Calculated properties

When W in an interstitial position (Wᵢ) in GaN (charge +1, spin 1/2, about Cs symmetry, nucleus: Ga with 4 N at 1.93 to 1.95 Å, 4.96 Å from the atom with the most spin, mean of 2 alike) is calculated with r2SCAN on HSE06 geometries, the ⁶⁹Ga nuclear quadrupole coupling eQV_zz/h is -6.62 MHz and the local spin population from Voronoi analysis is 0.002 electrons.
We ran r2SCAN on HSE06 geometries on a Rh-on-Ga substitution (Rh(Ga)) in β-Ga₂O₃ (charge +2, spin 1, on the Ga site with 6 O at a mean 2.00 Å, about Cs symmetry, nucleus: Ga with 4 O at 1.81 to 1.91 Å, 3.41 Å from the atom with the most spin, mean of 2 alike) and found that its ⁶⁹Ga nuclear quadrupole coupling eQV_zz/h is 26.5 MHz and its local spin population from Voronoi analysis is -0.001 electrons.